DFT results

transition-state theory on r2SCAN+rVV10 predicts that the reaction [C4H9O]* + Ru(tmm)(CO)3 → [C4H9O]Ru(tmm)(CO)2* + CO (Ru(tmm)(CO)3 = tricarbonyl(trimethylenemethane)ruthenium) at a full inhibitor layer of butanal (bound by butanal + H* → C4H9O*; 3.0 per nm²) on m-ZrO₂(-111) hydroxylated with 4.5 bridging OH nm⁻² (A = 1.33 nm², P = 10 Pa) (remark: not checked against measurements; an unconfirmed saddle; the separated products may be too high; with estimated vibrations) has a lg(r_net / s⁻¹) per site, competing pathways excluded, T = 150 °C of -18.8, a lg(r_net / s⁻¹) per site, competing pathways excluded, T = 250 °C of -15.3 and a lg(r_net / s⁻¹) per site, competing pathways excluded, T = 350 °C of -12.9.